Within HSE06+D3(BJ), an ultrathin sheet of monoclinic W2S3Te (C2/m) (1-layer slab) is found to have a calculated smallest direct gap of 2.092 eV.